## tetragonal AuInTe₄Zn₂ in I4̄2m, No. 121
r2SCAN meta-GGA results
ΔHf: -0.42 eV/atom

## rhombohedral ordered MgSe₀.₅S₀.₅ in R3̄m, No. 166
TASK results
computed TASK lowest direct band gap minus fundamental band gap: 0.78 eV

## hexagonal cesium dichloroiodate (CsICl₂) in P6₃/mmc, No. 194
HSE06+D3 results
computed band gap: 3.51 eV

## rhombohedral GeScTe₃ in R3̄, No. 148, carriers: electrons
HSE06 hybrid DFT results
remark: or more
HSE06 conduction-band effective mass in the heavy-mass direction: 50 m_0

## tetragonal BeO₅Zn₄ in I4̄, No. 82
TASK results
computed TASK lowest direct band gap minus fundamental band gap: 0.00 eV

## Zr2HgZn2 in P4/mbm
r2SCAN meta-GGA results
theoretical density: 9.11 g/cm^3
energy above the lowest-energy combination of other phases: -1 meV atom⁻¹
energy of cohesion: 3.27 eV/atom
total density of states (TDOS) at EF: 0.35 per eV per atom

## GaSn3Sb4 in Pm-3m
r2SCAN meta-GGA results
theoretical density: 6.83 g/cm^3
energy above the lowest-energy combination of other phases: 129 meV atom⁻¹
energy of cohesion: 2.79 eV/atom
total density of states (TDOS) at EF: 0.48 per eV per atom

## trigonal BaCoHf₄K₃O₁₂(101̄1) in P3m1, No. 156
r2SCAN+rVV10 results
remark: may be polar
surface formation energy: 1.07 J/m²